- RuCo₂NiSi₈ (P2/m), under biaxial strain of -1% in the (001) plane: GGA-PBEsol longest Co–X distance (X = first-shell neighbor) 2.319 Å, strain along the (001) plane normal 1.064 %
- wurtzite AlP: GFN1-xTB (tight binding) shear modulus (VRH average) 36.97 GPa, VRH-averaged elastic modulus E 94.08 GPa, C11 123.0 GPa, C12 48.50 GPa, C13 34.01 GPa, C33 140.7 GPa
- GeSi₂ (P3̄m1), -2.4% uniaxial deformation along [11̄00]: GFN1-xTB (tight binding) strain energy per atom 4.704 meV/atom, σ (uniaxial, tension positive) -2.748 GPa
- PbTiCl₆ (Pmma): rVV10 formation energy from the elements -1.33 eV per atom